## rhombohedral BaTiO3 (space group R3m), Be on Ti's site
r2SCAN results
remark: this charge state isn't settled
Bader charge of the Be atom (defect charge +2): 1.76 e
Bader charge of the Be atom (defect charge +1): 1.76 e
Bader charge of the Be atom (defect charge -2): 1.76 e

## clean (110) surface of AlAs, reaction Be (adatom) + Al (top layer) → Be (top layer) + Al (adatom) (incorporation of an adatom), lateral cell size 1.36 nm²
r²SCAN+rVV10 results
remark: charges from the smooth valence density
Bader charge of the Be atom (as an adatom): 0.35 e
Bader charge of the Be atom (in the top layer): 1.55 e